Formula; Case; Theory; Dipole moment [D]
gaseous Rh(MeCp)(C2H4)2; name: bis(ethylene)(methylcyclopentadienyl)rhodium; ωB97M-V without VV10//ωB97X-D3(BJ); 1.04